compound & system & functional & remark & segregation energy relative to a substitutional site in bulk Ru (negative = favorable segregation) [eV] \\
\hline
Cr at the symmetric [1$\bar{1}$00] tilt grain boundary with (11$\bar{2}$3) boundary plane in hcp Ru & substituting for Ru 0.6 Å from the boundary plane, one solute atom per 0.83 nm² & r²SCAN & this method missed its lab check & -0.29 \\